First-principles data

crystal & space group & method & result \\
\hline
YbZnIn & P6$_3$/mmc, hexagonal & r2SCAN meta-GGA & principal component of the electric field gradient at the zinc site 6.00 ×10²¹ V/m²; η$_Q$(Zn) 0.00; magnitude of C$_Q$(Zn) 17.7 MHz; highest zero-field quadrupole resonance frequency of the Zn nuclei 5.31 MHz; principal component of the electric field gradient at the indium site 15.7 ×10²¹ V/m²; η$_Q$(In) 0.00 \\
DyZnIn & P63/mmc & r2SCAN meta-GGA & principal component of the electric field gradient at the zinc site 5.45 ×10²¹ V/m²; η$_Q$(Zn) 0.00; magnitude of C$_Q$(Zn) 16.1 MHz; highest zero-field quadrupole resonance frequency of the Zn nuclei 4.82 MHz; principal component of the electric field gradient at the indium site 8.07 ×10²¹ V/m²; η$_Q$(In) 0.00 \\
C15H11I2MnN3 & C2/c & r²SCAN+rVV10 & principal component of the electric field gradient at the manganese site 4.79 ×10²¹ V/m²; η$_Q$(Mn) 0.45; magnitude of C$_Q$(Mn) 38.2 MHz; highest zero-field quadrupole resonance frequency of the Mn nuclei 11.1 MHz; principal component of the electric field gradient at the iodine site 20.3 ×10²¹ V/m²; η$_Q$(I) 0.24 \\
ordered AgAlTe$_{1.5}$Se$_{0.5}$ & C2, monoclinic & r²SCAN+rVV10 & principal component of the electric field gradient at the selenium site -11.7 ×10²¹ V/m²; η$_Q$(Se) 0.78 \\